Computed values

PtGe2 in Pnnm, -1% biaxial strain in the (001) plane; r²SCAN; maximum first-shell bond length around germanium 2.531 Å; relative change in the (001) interplanar spacing 1.984 %